According to HSE06, a Si vacancy near the interface of SiO2 on relaxed Si0.5Ge0.5(001) (4.9 Å into the Si0.5Ge0.5 from interface 2, at a site bonded to 2 Ge + 2 Si) (remark: one site in one model; one charge is only metastable; not converged with the cell's size; this method missed its lab check) has a thermodynamic charge-state transition energy (+1/0) from the valence band top of Si0.5Ge0.5 of -0.26 eV, an Ec − E(+1/0), Si0.5Ge0.5 of 1.19 eV, a trap energy ET − EV for the +1/0 transition, with respect to the a-SiO2 valence band of 3.99 eV and an Ec − E(+1/0), amorphous SiO2 of 3.48 eV.